Calculated properties

compound & space group & system & functional & remark & result \\
\hline
LaW2SiGeC & P4mm & - & DFT (PBEsol) & - & V/N 16.3 Å^3/atom \\
ordered Sc$_{0.6}$In$_{0.4}$N & Immm & +3% biaxial strain in (100), no Poisson relaxation & DFT (PBEsol) & without LO-TO splitting & ω$_{max}$(Γ) 561 cm⁻¹ \\
CoPt$_{3}$GeSi$_{3}$ & Pm & - & r2SCAN meta-GGA & - & V/N 14.5 Å^3/atom \\
Cu$_{3}$Ga$_{2}$ & P$\bar{3}$m1 & - & r2SCAN meta-GGA & - & electronic density of states near the Fermi level (within about 0.2 eV) 0.242 states/eV per atom \\